Computed values

formula  symmetry  case  functional  result
Tl2HgZnS4  P3m1  -  r²SCAN+rVV10, averaged at 300 K  ⟨mh*⟩ 0.69 m0
B11 TiAu  P4/nmm  -  DFT-r2SCAN  mass density 12.08 g/cm^3; ΔE vs. competing phases 6 meV atom⁻¹; atomization energy per atom 4.52 eV per atom; density of states at the Fermi level 0.51 per eV per atom
YCa2H2F5  No. 44  -  DFT-r2SCAN  magnetic moment per atom 0.00 μB/atom
TlSr2Na2  No. 139  -  DFT-PBEsol  computed band gap 0.00 eV
Zn2MgO3  No. 164  -  a calculation of effective masses (r²SCAN on HSE06's structure, without spin-orbit coupling)  effective hole mass mh* along the direction of smallest mass 1.64 m0; largest principal effective mass of holes 4.05 m0; vertical energy spacing from the valence band edge to the next band below 0.00 eV; smallest vertical gap to the next band up among states near the conduction band edge 3.48 eV; smallest energy separation to the next band among states near the valence band maximum 0.00 eV
Cd3CaO4  No. 221  -  r²SCAN+rVV10  magnetic moment per atom 0.00 μB/atom
Li2NaBr3  No. 9  -  r²SCAN, for one domain at 0 K  unsigned longitudinal piezoelectric modulus d in the c direction 12.8 pC/N
Ac2Zr3O9  P-1  -  r²SCAN, of the electrons alone, at long wavelengths  n 2.129; optical birefringence 0.080
TiTaO4I  Pm  no spin  r²SCAN+rVV10  mass density 6.13 g/cm^3; atomization energy per atom 6.39 eV per atom
Li2CsSb  No. 225  -  DFT-HSE06  static dielectric constant κ 45.4
HgBa2Br6  No. 148  -  DFT-r2SCAN  mass density 5.15 g/cm^3; ΔE vs. competing phases 85 meV atom⁻¹; atomization energy per atom 3.19 eV per atom
IrMg2Si  No. 194  -  DFT-r2SCAN  V/N 16.6 Å3/atom